| Crystal | Space group | System | Functional | Remark | Formation enthalpy [eV atom⁻¹] |
|---|---|---|---|---|---|
| InScN2 | P3m1 | P3m1 order with 12% unlike pairs | DFT (PBEsol) | doubtful: it includes the strain energy of another functional's geometry | -0.92 |